Computed values

Calculations on a v<sub>As</sub><sup>×</sup> center in AsBiRh<sub>2</sub> (P2<sub>1</sub>/c) (supercell size: 32 atoms, reference: pure elements) with BEEF-vdW (remark: doubtful: it includes the strain energy of another functional's geometry) yield an E<sub>form</sub> of 1.97 eV.

Calculations on a v<sub>Si</sub><sup>×</sup> center (site 4 of 5) in Ge<sub>7</sub>Si<sub>5</sub> (Pm) (24-atom supercell, Ge-rich conditions) with MS2 (remark: doubtful: it includes the strain energy of another functional's geometry) yield an E<sub>form</sub> of 2.76 eV.

Calculations on a neutral Pt vacancy (site 6 of 8) in Fe5Co3Pt8 (Pm) (32-atom cell, from the pure elements) with MACE-MPA-0 (machine-learned potential) yield an E<sub>form</sub> of 2.07 eV.

Calculations on a S<sub>Se</sub><sup>×</sup> center (site 1 of 6) in Ga<sub>5</sub>In<sub>3</sub>S<sub>2</sub>Se<sub>6</sub> (P3m1) (supercell size: 48 atoms, reference: pure elements) with PET-OMat-S+D3(BJ) (machine-learned potential) yield an E<sub>form</sub> of -0.34 eV.

With vdW-DF-cx, we obtain for a neutral Mg vacancy in MgAu6 (P4/mmm) (28-atom cell, Mg-rich) (remark: doubtful: it includes the strain energy of another functional's geometry) an E<sub>form</sub> of 2.75 eV.

Calculations on a v<sub>C</sub><sup>×</sup> center in BC<sub>4</sub>KN<sub>4</sub> (I4<sub>1</sub>/a) (supercell size: 40 atoms, reference: pure elements) with DFT-HSE06 (remark: doubtful: it includes the strain energy of another functional's geometry) yield an E<sub>form</sub> of 2.46 eV.

With rev-vdW-DF2, we obtain for a v<sub>Ni</sub><sup>×</sup> center (next to 2 Ni and 6 Sn) in Ni<sub>3</sub>Sn<sub>4</sub> (R-3m) (28-atom supercell, Sn-rich conditions) (remark: doubtful: it includes the strain energy of another functional's geometry) an E<sub>form</sub> of 0.56 eV.

Calculations on a neutral In vacancy (site 1 of 6) in In3Se2S (P3m1) (36-atom cell, from the pure elements) with SCAN+rVV10 (remark: doubtful: it includes the strain energy of another functional's geometry) yield an E<sub>form</sub> of 3.17 eV.